DFT results

crystalline WZrN$_2$ in contact with a-HfSiO$_4$
functional: r2SCAN meta-GGA
remark: a learned potential made the glass; this method failed its lab check
effective workfunction Φ$_{eff}$: 4.712 eV

LuW in contact with a-SiO$_2$
functional: r2SCAN meta-GGA
remark: a learned potential made the glass
effective workfunction Φ$_{eff}$: 3.336 eV
electrode work function (WF) after interface cleavage: 2.931 eV
unrelaxed interfacial separation energy per unit area: 2.953 J m⁻²

Y$_3$Be in contact with a-HfO$_2$
functional: r2SCAN meta-GGA
remark: a learned potential made the glass; this method failed a lab check: effective work function on HfO₂
effective workfunction Φ$_{eff}$: 3.274 eV

crystalline TiZrN$_2$ in contact with a-HfO$_2$
functional: r2SCAN meta-GGA
remark: a learned potential made the glass; this method failed its lab check
effective workfunction Φ$_{eff}$: 3.509 eV

crystalline Ti$_3$HfC$_4$ in contact with a-HfSiO$_4$, with 7 interfacial O atoms per nm²
functional: r2SCAN meta-GGA
remark: a learned potential made the glass; this method failed its lab check
effective workfunction Φ$_{eff}$: 3.948 eV